With r²SCAN+rVV10, we obtain for the reaction As (adatom) + Sb (top layer) → As (top layer) + Sb (adatom) (incorporation of an adatom) on bare GaSb(110) (slab model with a 1.58 nm² lateral cell) (remark: includes a rearrangement of the surface) a Bader charge of As as an adatom of -0.34 e and a Bader atomic charge of As in the outermost layer of -0.63 e.